First-principles data

HSE run on h-BN in P63/mmc, C on B's site next to C on N's site, at the measured lattice, charge -1, C2v symmetry, atom: one of the defect's two C, with 1 C and 2 N as neighbours finished: highest single-atom vibrational wavenumber with all other atoms frozen = 1203 1/cm